1T-PtSe2 (space group P-3m1), Sc substituting for Pt, 1 in 9 by rev-vdW-DF2 -> DOS near E_F (about ±0.4 eV) 0.265 states/eV per atom
Zr2IrPtSi2 (space group Pmn21), (100) surface, 7.8 Å film by SCAN+rVV10 -> DOS near E_F (about ±0.2 eV) 0.672 states/eV per atom